Within r2SCAN+rVV10, Tl3Ce2VSe6 in C2/m is found to have a vanadium electric field gradient (Vzz) of -2.16 ×10²¹ V/m², an EFG asymmetry (V) of 0.31, an absolute value of eQV_zz/h at the vanadium nucleus of 2.72 MHz and a highest NQR transition frequency for V of 0.577 MHz.
Within r2SCAN, Ca2Si in P63/mmc is found to have a Si 3p electron count per atom (filled states) of 4.4 and an occupied Si 3p band center relative to the Fermi level of -1.83 eV.